Simulation summary

Calculations on Sb substituting for Ta (site 1 of 2) in TaIr (space group Pmma) (1 in 12) with optB88-vdW yield a DOS within ~0.4 eV of EF of 0.742 states/eV per atom.